Calculated properties

compound  symmetry  case  functional  remark  result
Ge(111):H, one H on each top Ge atom, after substituting Br for 2.4 H per nm²  -  surface unit cell of 1.25 nm²  HSE06//r²SCAN+rVV10  r2SCAN+rVV10 missed its lab check on level shifts  energy of the highest occupied electronic state in the slab's upper half, with the vacuum level at zero -5.48 eV; E_CBM − E_vac for the slab's top half -4.32 eV
α-cristobalite SiO2(101) with 4.9 single silanols per nm²  -  C atom (bonded to H, 2 C and Y; one of 12 alike) of intact adsorbed Y(MeCp)3, coverage 0.61 per nm²  r²SCAN ΔSCF on r²SCAN+rVV10 geometries  not checked against measurements  core-level C 1s binding-energy shift (relative to C bonded to H, 2 C and Y in gaseous Y(MeCp)3, a mean over 12 such atoms) -0.43 eV; initial-state part of the C 1s shift (relative to C bonded to H, 2 C and Y in gaseous Y(MeCp)3, a mean over 12 such atoms) 0.13 eV; final-state (screening) part of the C 1s shift (relative to C bonded to H, 2 C and Y in gaseous Y(MeCp)3, a mean over 12 such atoms) -0.56 eV
an NbOI2-type monolayer of TaOClI (Cl above, I below)  -  relaxed from a polar start  DFT-LDA  not checked against measurements; it has no polar well  energy of the valence band top measured from the vacuum level above -5.925 eV; conduction band minimum relative to the top vacuum level -5.142 eV
single Cd atom on freestanding graphene with a divacancy reconstructed into three pentagons and three heptagons  -  -  RPBE on r²SCAN+rVV10 geometries  the same calculation in r2SCAN+rVV10 missed its lab check  E_sheet + E_free atom − E_sheet+atom at the most stable site -0.13 eV; saddle-point energy for permeation relative to the free atom 7.83 eV; energy at the most stable site relative to an adatom on the pristine sheet 0.01 eV; relative energy of the pass-through transition state (zero: adatom on pristine sheet) 7.71 eV
a-InGaZnO (In:Ga:Zn = 1:3:6)  -  O atom (bonded to 1 In, 1 Ga and 2 Zn; 3.37 Å from the defect) at an O vacancy (charge +2; the missing O was bonded to 2 Ga and 1 Zn; nearest metals Ga at 2.0 Å, Zn at 2.5 Å, Zn at 3.1 Å, Ga at 3.2 Å and Zn at 3.4 Å)  HSE06 on r²SCAN geometries  such values missed their lab check; a learned potential made the glass; includes a lasting rearrangement of the glass  ¹⁷O quadrupolar coupling constant C_Q -3.72 MHz
[Sn(C2HO4)(H2O)3]+ (solvent: water)  -  roughly square pyramidal, singlet, ligand bound by 2 carboxyl O, protonated at carboxyl O; ligand, in any protonation state: oxalate  ωB97M-V/SMD//B3LYP-D4 with no outer waters  -  E_HOMO -10.009 eV; E_LUMO (possibly a diffuse state) 0.221 eV; continuum solvation free energy ΔG_solv -352.9 kJ mol⁻¹; molecular dipole moment referenced to the center of mass 14.16 D
GaAs  -  As_Ga–B_Ga, charge 0, Cs symmetry, local vibrational mode: the 2nd highest of 3  r²SCAN  -  change in harmonic wavenumber when the defect's boron-11 atom is replaced by boron-10 22.6 cm⁻¹
interstitial H in amorphous In-Ta oxide (In:Ta = 5:1)  -  mean over sites, Fermi level at the conduction band minimum, against ½H2  HSE06 (relaxed in HSE06)  a learned potential made the glass; not checked against measurements; single trapped electrons weren't searched, and may be lower in hybrids  E_form at charge -1 (only hydride sites included at charge -1) 1.01 eV
beta-Ga2O3  -  Fe_Ga, charge -1, spin 2, on the Ga site with 6 O at a mean 2.00 Å, about Cs symmetry, nucleus: O with 2 Ga at 1.81 Å and 1 Fe at 2.01 Å, 2.01 Å from the atom with the most spin  HSE  -  smallest-magnitude principal value of the ¹⁷O hyperfine tensor -11.6 MHz; intermediate-magnitude principal value of the ¹⁷O hyperfine tensor -12.9 MHz; principal component of A(¹⁷O) with the largest absolute value -15.8 MHz; core-polarization contribution to the ¹⁷O isotropic hyperfine coupling constant 1.15 MHz
β-Si3N4(0001) with 6.0 NH and 6.0 Si-H per nm²  -  etch step (*N)2(*NH)SiH + HF(g) → (*N)2SiHF···*NH2 (HF adding across the Si-N back bond (to *NH)), 1.50 nm² supercell  HSE06-D3(BJ)//r²SCAN+rVV10 with a ωB97M-V cluster correction  r2SCAN+rVV10 missed its lab check on barriers  intrinsic activation barrier (referenced to the adsorbed reactants) 1.16 eV; energy of the transition state with respect to the infinitely separated reactants 0.70 eV; back-reaction barrier 0.65 eV
rutile TiO2 with 1 Al for Ti and 1 interstitial H in 8 formula units  -  lowest arrangement found, (101) film clamped to the lattice of MoO2, space group P1, the ideal rutile cell's axes  r²SCAN+rVV10  not checked against measurements; for one orientation of the dopants; the film keeps a shear from its dopants' order  unit cell parameter a 4.701 Å; b-axis lattice constant 4.787 Å; unit cell parameter c 2.913 Å
gaseous CoCp(C2Me2)  -  name: (2-butyne)(cyclopentadienyl)cobalt  G0W0@ωB97X-D3(BJ)//ωB97X-D3(BJ)  not checked against measurements; a ground state's spin is unsure  ionization energy of occupied level 31, counted from the highest, degenerate levels grouped 23.6 eV; ionization energy of occupied level 32, counted from the highest, degenerate levels grouped 24.9 eV; ionization energy of occupied level 33, counted from the highest, degenerate levels grouped 26.6 eV
Si  -  Sb_Si–Se_Si, charge 0, spin 1/2, about C3v symmetry, nucleus: Si with 4 Si at 2.36 Å, 5.8 Å from the atom with the most spin, mean of 6 alike  HSE  probably depends on the cell's size; the isotropic part lacks core polarization  isotropic hyperfine interaction with the ²⁹Si nucleus -20.9 MHz; axial component b of the ²⁹Si hyperfine tensor (A∥ = a + 2b) -0.44 MHz
subsurface O_i at the Ni-terminated δ-Ni2Si(100) surface  -  lattice parameters ordered b < a < c, 1.9 atoms nm⁻² O, minimum-energy site at most 2.15 Å deep  rev-vdW-DF2  a whole plane shifted sideways, so it may depend on the slab's size  max. host atom displacement 0.84 Å; elastic strain energy stored in the host lattice 1.45 eV
zincblende ZnS  F-43m  V_S–V_S, q = 0  r²SCAN  -  Zn Bader charge (one atom, 3.5 Å from the defect center) 0.88 e; S Bader charge (one atom, 3.6 Å from the defect center) -0.93 e; S Bader charge (one atom, 3.7 Å from the defect center) -0.93 e; Zn Bader charge (one atom, 3.7 Å from the defect center) 0.67 e; average partial charge from Bader analysis of 2 zinc atoms 4.2 Å away from the defect center 0.93 e; average partial charge from Bader analysis of 2 sulfur atoms 4.3 Å away from the defect center -0.94 e
wet-etch step in which aqueous NH2O⁻ cleaves the Ge-H bond of the Ge cluster model GeH2(GeH3)-H  -  extra explicit waters: 3, etchant: 1 M, mechanism: associative  r²SCAN-D4/SMD//B3LYP-D4  this method missed its lab check  G(reactant complex) − G(separated reactants) at 25 °C 25.9 kJ mol⁻¹; first transition-state free energy with respect to infinitely separated reactants (germanium–oxygen bond formation and hydrogen transfer, 25 °C) 84.9 kJ mol⁻¹; free energy of intermediate 1 (adduct) at 25 °C with respect to the separated reactants 79.1 kJ mol⁻¹; relative free energy of the bond-cleaved second intermediate bearing a new group on its center (25 °C, sum of isolated reactants set to zero) 110.6 kJ mol⁻¹; Gibbs free energy of TS3 (H transfer) relative to the separated reactants at 25 °C 113.1 kJ mol⁻¹; G(product complex) − G(separated reactants) at 25 °C 21.4 kJ mol⁻¹
Pd at the Cu(111)/N-terminated wurtzite AlN(000-1) coincidence interface  -  interfacial solute density of one atom per 0.72 nm², 13:9 surface cells in coincidence at 13.9°, AlN side strained by -2.2% and -2.2%  RPBE  the same calculation in r2SCAN missed its lab check; an idealized interface, with no sites tried inside the AlN; the cell's two interfaces act on each other across the thin layer; the fracture surfaces are metastable; the conductor would break within itself first; includes a transfer of charge that parted faces wouldn't have  Rice-Wang ΔW_sep per solute, solute retained on the cleaved AlN surface (< 0 embrittling) 0.49 eV
amorphous As2Se3  -  reaction Se-Se + H2 → Se-H + H-Se of one molecule with one Se-Se bond, at one 2.36 Å bond picked as typical, with the attacked Se bonded to 1 Se and 1 As, and the leaving Se to 1 Se and 1 As at an angle of 108° to the bond  transition-state theory on r²SCAN+rVV10  not checked against measurements; a learned potential made the glass; other bonds change too; no tunnelling or back reaction  log10 of the attempt frequency in s⁻¹ at 900 °C, including the zero-point energy factor 12.0
gas-phase insertion Ni(tmeda)Cl2 + SiF2 → Ni(SiClF2)(tmeda)Cl  -  tmeda: tetramethylethylenediamine  ωB97X-D3(BJ)  -  Ni–Cl interatomic distance for the bond that reacts in the first reactant 2.21 Å; Ni–Cl Mayer bond order in the first reactant (reacting bond) 0.83; Hirshfeld charge of Ni in the first reactant 0.28 e
SnO2 in non-crystalline form  -  reaction Sn-O + CH3OH → Sn-OCH3 + H-O of one molecule with one Sn-O bond, for cleavage of one 1.93 Å bond selected for a low transition-state energy, where the attacked Sn has 5 O neighbors and the departing O has 2 Sn neighbors, with an Sn–O–Sn angle of 141°  r²SCAN on r²SCAN+rVV10 geometries  barely checked against measurements; a learned potential made the glass; other bonds change too; probably about 0.2 eV too low, to judge by coupled cluster on molecules; the search is unsure in glasses with a metal; the attacked bond doesn't fully break  reaction barrier measured from the free molecule and the empty glass 1.88 eV; ETS − E(lowest state of the molecule beside the bond) 0.60 eV
4H-SiC  -  B_C–Cl_C, lowest formation energy configuration for each q  HSE  its two charges lie on unlike sites or axes; not checked against measurements  (+1/0) charge transition level above the VBM at -1.5% hydrostatic volume change 2.404 eV; (+1/0) charge transition level above the VBM at +1.5% hydrostatic volume change 2.375 eV; defect level E(+1/0) − Ev, (001) biaxial strain of -2% 2.403 eV; defect level E(+1/0) − Ev, (001) biaxial strain of +2% 2.169 eV; (+1/0) charge transition level above the VBM at -1% strain under uniaxial stress along [100], most favorable defect orientation 2.317 eV; (+1/0) charge transition level above the VBM at +1% strain under uniaxial stress along [100], most favorable defect orientation 2.314 eV
Al(CH3)I2 on Al-terminated D0₂₃-ZrAl3(110)  -  -  rev-vdW-DF2  some starts fell apart, so it may be short-lived  adsorption-induced change in zero-point energy 0.01 eV; net atoms-in-molecules (AIM) charge of the adsorbate -0.98 e; ΔWF on adsorption, 1.47 nm² per adsorbate 0.29 eV; wavenumber of the stiffest harmonic adsorbate mode 2993 cm⁻¹
a shorted capacitor of wurtzite ZnO (0001) between N-ended WN(0001) electrodes  -  8 cation planes thick, NiAs-type WN strained to fit the film, abrupt single-domain model  r²SCAN+rVV10  not checked against measurements; an electrode reconstructed; a band edge is near the Fermi level in r2SCAN+rVV10, so carriers may spill into the film  zero-field out-of-plane polarisation of the structure at the film centre, referenced to the layered hexagonal structure 85.8 μC/cm²; electric displacement field at the center of the film 86.6 μC/cm²
monoclinic HfO2  P21/c  Ba_Hf–Cu_i, charge 0, spin 1/2, about C1 symmetry, nucleus: Hf with 7 O at 2.05 to 2.30 Å, 3.8 Å from the atom with the most spin  r²SCAN on HSE06 geometries  hardly checked against measurements for such a metal; the isotropic part lacks core polarization  A_iso(¹⁷⁷Hf) 4.97 MHz; ¹⁷⁷Hf dipolar HFC A_dip (A∥ = A_iso + 2A_dip) 1.11 MHz